compound & case & theory & remark & result \\
\hline
amorphous In-Zn oxide (In:Zn = 2:1) & In atom (bonded to 5 O; to 6 O without the defect; 2.06 Å from the defect) at an O vacancy (charge +2; the missing O was bonded to 4 In; nearest metals In at 2.1 Å, In at 2.3 Å, In at 2.5 Å, In at 2.6 Å and In at 3.3 Å) & HSE06 on r2SCAN geometries & such values missed their lab check, which had only other elements; a learned potential made the glass & quadrupole coupling C_Q of ¹¹⁵In 175 MHz \\
amorphous oxide of In and Ga in the atomic ratio 2:1 & In atom (bonded to 6 O; 2.32 Å from the defect) at interstitial H (charge +1; as a hydroxyl; nearest metals In at 2.3 Å, In at 2.6 Å, In at 2.7 Å, In at 2.7 Å and Ga at 3.0 Å) & r²SCAN & such values missed their lab check, which had only other elements; a learned potential made the glass & quadrupole coupling C_Q of ¹¹⁵In -252 MHz; field-gradient asymmetry η 0.55 \\
amorphous oxide of In and Zn in the atomic ratio 5:1 & In atom (bonded to 6 O; 2.99 Å from the defect) at interstitial H (charge -1; as a hydroxyl; nearest metals Zn at 2.4 Å, In at 2.6 Å, In at 2.9 Å, In at 3.0 Å and In at 3.0 Å) & r²SCAN & such values missed their lab check, which had only other elements; a learned potential made the glass; the structure isn't a minimum in HSE06; it may ionize in a larger cell; metals trap two of the electrons, and in HSE06 such forms are almost never as stable as charge +1; includes a lasting rearrangement of the glass & quadrupole coupling C_Q of ¹¹⁵In -130 MHz; field-gradient asymmetry η 0.30 \\
amorphous In-Ga-Zn-O (In:Ga:Zn = 2:3:1) & In atom (bonded to 6 O; 3.48 Å from the defect) at interstitial H (charge +1; as a hydroxyl; nearest metals Ga at 2.4 Å, Ga at 2.5 Å, Ga at 3.2 Å, Ga at 3.2 Å and In at 3.5 Å) & HSE06 on r2SCAN geometries & such values missed their lab check, which had only other elements; a learned potential made the glass; includes a lasting rearrangement of the glass; the sign means little, as η is near 1 & quadrupole coupling C_Q of ¹¹⁵In 165 MHz \\
amorphous oxide of In and Ga in the atomic ratio 3:1 & In atom (bonded to 6 O; to 5 O without the defect; 2.56 Å from the defect) at interstitial H (charge -1; as a hydroxyl; nearest metals In at 2.6 Å, In at 2.6 Å, In at 2.7 Å, In at 2.7 Å and In at 3.1 Å) & r²SCAN & such values missed their lab check, which had only other elements; a learned potential made the glass; metals trap two of the electrons, and in HSE06 such forms are almost never as stable as charge +1; includes a lasting rearrangement of the glass & quadrupole coupling C_Q of ¹¹⁵In 247 MHz; field-gradient asymmetry η 0.83 \\